We ran transition-state theory on optB88-vdW//r²SCAN+rVV10 on Mo(CO)6 adsorbed on a full inhibitor layer of bis(dimethylamino)dimethylsilane (bound by SiMe2(NMe2)2 + H* → SiC4H12N* + C2H7N; 2.1 per nm²), less one molecule per cell, on a-SiO2 (4.1 OH/nm²) (1.45 nm² supercell, gas pressure 10 Pa) (remark: not checked against measurements; one patch of a glass that a learned potential made; the reference layer relaxed to a lower form; the slab has a lower form; with estimated vibrations) and found that its log10 of the equilibrium fractional coverage by the intact molecule, ignoring reactions (250 °C) is -5.6.